DFT-PBEsol run on K2MgGeS4 (I-42m) finished: mean electron effective mass = 0.66 m_e
AM05 run on rock-salt SrO, under an applied pressure of 4 GPa finished: mean electron effective mass = 0.50 m_e; vs lab value: SrO (Fm-3m) at ambient pressure: electron mass = 0.77 m_e (polaron, Hall mobility)
r2SCAN+rVV10 run on Ba3Hf2ZrO9 (P-3m1) finished: mean electron effective mass = 0.50 m_e
vdW-DF-cx run on Mg3NBi (Pm-3m) finished: mean electron effective mass = 0.21 m_e
EV93 run on Ti2Pt2GeSi (R3m) finished: mean electron effective mass = 0.56 m_e
DFT-r2SCAN run on Sr2MgS3 (P-3m1) finished: mean electron effective mass = 0.44 m_e
DFT-r2SCAN run on C7 Pb1 Si6 (R3m, no. 160) finished: mean electron effective mass = 0.38 m_e
r2SCAN+D3(BJ) run on Mg1 Se4 Zn3 (P4̄m2, no. 115) finished: mean electron effective mass = 0.15 m_e